Computed values

Task: estimate the r2SCAN meta-GGA result for N diffusion along the (11-22)[1-100] symmetric tilt grain boundary in hcp Ru (remark: this method missed its lab check).
Answer: E_seg relative to the most stable bulk Ru site (negative = bound) -0.66 eV